At the PBEsol on rescaled r2SCAN geometries level, a single S atom inserted into amorphous Ta4N5 (zero-point energy omitted, average of the model structures) (remark: not checked against measurements; a most stable site has a host atom moved to another place, and a lower one may have been missed; a site's energy may be too low, if the glass itself settled; leaves out a cell with no converged saddle; for H in metallic glasses such barriers are mostly above the measured ones; a learned potential made the glass) shows an activation energy for diffusion of 3.95 eV.